Simulation summary

[r²SCAN] Pd2As/GaN(000-1) stack: interfacial energy = 1.76 J/m²